DFT results

Crystal	Case	Functional	Lattice constant a [Å]	Mean distance to the nearest neighbour [Å]	Height between the outermost atoms [Å]
SnSeTe	sheet	PBE+D3(BJ)	3.937	2.818	3.421